Simulation summary

BCl3 on hydroxyl-covered monoclinic ZrO2 (-111) with μ1-OH, bridging OH and H2O densities of 2.3, 2.3 and 2.3 nm⁻², respectively, adsorbed as the whole molecule, 0.75 per square nanometre by r2SCAN+rVV10 (remark: a bond of the surface opens) => minimum Cl-Zr distance between adsorbate Cl and surface Zr 2.75 Å, minimum B-O distance between adsorbate B and surface O 1.36 Å, shortest O-H···Cl hydrogen bond length, from surface H to acceptor Cl 2.29 Å, largest change in boron-chlorine bond length on adsorption 0.311 Å